Simulation summary

Cr3Ti5O16 (Cm) by r2SCAN+U -> ρ_calc 4.45 g cm⁻³, E_compound − E_competing phases 45 meV per atom